Computed values

DD-RSH-CAM gives Mn on Li's site in ferroelectric LiTaO3 (R3c) (remark: this charge state isn't settled) a nearest-neighbour Mn–O distance, charge state +3 of 1.89 Å, a Mn displacement from the ideal lattice site, charge state +3 of 0.31 Å, a nearest-neighbour Mn–O distance, charge state +2 of 1.94 Å, a Mn displacement from the ideal lattice site, charge state +2 of 0.20 Å, a nearest-neighbour Mn–O distance, charge state +1 of 2.08 Å and a Mn displacement from the ideal lattice site, charge state +1 of 0.05 Å.
DD-RSH-CAM predicts that interstitial Mn in cubic SrTiO3 (Pm-3m) (remark: this charge state isn't settled) has a nearest-neighbour Mn–O distance, charge state +7 of 1.80 Å, a nearest-neighbour Mn–O distance, charge state +3 of 1.84 Å, a nearest-neighbour Mn–O distance, charge state +2 of 1.88 Å and a nearest-neighbour Mn–O distance, charge state +1 of 1.88 Å.